Simulation summary

Compound & Space group & Method & Result \\
\hline
Ga2AlSbAs2 & P3m1 & PET-OMat-S (machine-learned potential) & modulus of rigidity (Hill average) 33.25 GPa; Hill-averaged Young's modulus 82.99 GPa; elastic stiffness coefficient c11 103.9 GPa; elastic stiffness coefficient c12 32.73 GPa; elastic stiffness coefficient c13 26.55 GPa; elastic stiffness coefficient c33 114.5 GPa \\
hcp Co & P6_3/mmc, no. 194 & WC & wavenumber of the lowest-lying optical phonon at the Brillouin zone centre (negative if imaginary) 163.4 cm⁻¹ \\